Computed values

When rhombohedral La2Co17 (space group No. 166) is calculated with PET-OMat-S (machine-learned potential), the lowest Γ-point phonon frequency excluding acoustic modes (imaginary reported as negative) is 78.91 cm⁻¹.

When Ti6CSe2 (space group C2/m) is calculated with SevenNet-l3i5 (machine-learned potential), the lowest Γ-point phonon frequency excluding acoustic modes (imaginary reported as negative) is 96.09 cm⁻¹.

When triclinic C4H12F4O2S2Sn2 (space group No. 2) (at 4.5 GPa) is calculated with r2SCAN+D3(BJ), the lowest Γ-point phonon frequency excluding acoustic modes (imaginary reported as negative) is 68.80 cm⁻¹.

When tetragonal Ni4Pd3 (space group No. 139) is calculated with r²SCAN, the lowest Γ-point phonon frequency excluding acoustic modes (imaginary reported as negative) is 81.94 cm⁻¹.

When tetragonal Pt3Ni5 (space group No. 119) is calculated with MACE-MPA-0 (machine-learned potential), the lowest Γ-point phonon frequency excluding acoustic modes (imaginary reported as negative) is 90.04 cm⁻¹.

We ran PET-OMat-S+D3(BJ) (machine-learned potential) on Mg3Pb3Se5Te (space group P3m1) and found that its lowest Γ-point phonon frequency excluding acoustic modes (imaginary reported as negative) is -32.08 cm⁻¹.

We ran PBEsol+U+D4 on rhombohedral Ba2SrUO6 (space group No. 148) and found that its lowest Γ-point phonon frequency excluding acoustic modes (imaginary reported as negative) is -28.68 cm⁻¹, its ε∞ (isotropic average) is 4.189, its mean long-wavelength refractive index is 2.047 and its birefringence (ne − no) is -0.029.

When orthorhombic carbon ditelluride (CTe2) (space group No. 64) (at 3 GPa) is calculated with rVV10, the lowest Γ-point phonon frequency excluding acoustic modes (imaginary reported as negative) is 46.47 cm⁻¹.

We ran HSE03 on rhombohedral ordered TiGa0.5Al1.5 (space group No. 166) and found that its lowest Γ-point phonon frequency excluding acoustic modes (imaginary reported as negative) is 77.77 cm⁻¹.

We ran r²SCAN on wurtzite InN (space group P63mc) and found that its lowest Γ-point phonon frequency excluding acoustic modes (imaginary reported as negative) is 87.13 cm⁻¹.

When Rb3NbCO8 (space group Cm) is calculated with PET-MAD-S 1.6 (machine-learned potential), the lowest Γ-point phonon frequency excluding acoustic modes (imaginary reported as negative) is 58.71 cm⁻¹.

When triclinic PdGaCl6 (space group No. 2) is calculated with PET-MAD-S 1.6 (machine-learned potential), the lowest Γ-point phonon frequency excluding acoustic modes (imaginary reported as negative) is 82.40 cm⁻¹.

When tetragonal Ni5SnSb (space group No. 123) is calculated with SevenNet-0 (machine-learned potential), the lowest Γ-point phonon frequency excluding acoustic modes (imaginary reported as negative) is 86.84 cm⁻¹.

We ran GGA-PBEsol on rhombohedral KLaSSe (space group No. 160) and found that its lowest Γ-point phonon frequency excluding acoustic modes (imaginary reported as negative) is 93.71 cm⁻¹.

When triclinic CdGaAlSe3Te (space group No. 1) is calculated with GGA-PBEsol, the lowest Γ-point phonon frequency excluding acoustic modes (imaginary reported as negative) is 56.40 cm⁻¹, the ε∞ (isotropic average) is 7.667 and the mean long-wavelength refractive index is 2.769.

When rhombohedral CdMg3S3Te (space group No. 160) is calculated with GGA-PBEsol, the lowest Γ-point phonon frequency excluding acoustic modes (imaginary reported as negative) is 59.53 cm⁻¹.